| Formula | Space group | Case | Method | Remark | Result |
|---|---|---|---|---|---|
| NbFe2C2 | P-1 | - | r2SCAN+rVV10 | - | bulk modulus B 160 GPa |
| NiPd5Hg4 | P4/mmm | - | r2SCAN+DMFT at 600 K with a fixed double counting | - | smaller of the magnetic-ion shares of the valence and conduction band edge states in DMFT, taken as 0 when no gap exists or a wide band sets it 0.00 % |
| Fe4O5 | C2 | - | r2SCAN+U | - | E_form -1.45 eV/atom |
| gamma-LaB3O6 | - | spin polarisation off | r²SCAN | - | bulk modulus B 158 GPa |
| Fe5SiB2 | I4/mcm | - | r²SCAN | - | ρ_calc 6.92 g cm⁻³; decomposition energy ΔEd (compound minus competing phases) -3 meV atom⁻¹; cohesive energy (E_coh) 5.31 eV/atom; density of states at the Fermi level 0.52 per eV per atom |
| KFe2Ti4O11(OH) | C2/m | - | r2SCAN+U | - | ρ_calc 3.85 g cm⁻³; decomposition energy ΔEd (compound minus competing phases) 26 meV atom⁻¹ |
| TiCr2Ir3 | P63/mmc | - | r²SCAN | - | E_form -0.27 eV/atom |
| (321) Cr2Se2S surface | P-1 | - | r2SCAN+rVV10 | - | E_surf 0.85 J/m2 |
| Cu2Mo2S5 | P-1 | - | r2SCAN+rVV10 | - | atomic volume 17.0 Å³ per atom |
| Hf2TiN4 | R-3m | - | r²SCAN | - | magnetic moment 0.00 Bohr magnetons per atom |
| Y2RuO5 | P21/c | - | r2SCAN+rVV10 | - | magnetic moment 0.00 Bohr magnetons per atom |
| ScIrH3 | P-3m1 | - | r²SCAN | the crystal is unstable | ΔE for H2 release 0.17 eV per molecule |